Calculated properties

O_N point defect near the interface of SiO₂ on Si₃N₄, 0.5 Å into the amorphous Si3N4 from interface 2, at a site bonded to 3 Si by HISS (remark: one site in one model; the same calculation in HSE06 missed its lab check) -> trap energy ET − EV for the +1/0 transition, with respect to the a-Si₃N₄ valence band 2.68 eV, trap energy ET − EV for the 0/-1 transition, with respect to the a-Si₃N₄ valence band 3.30 eV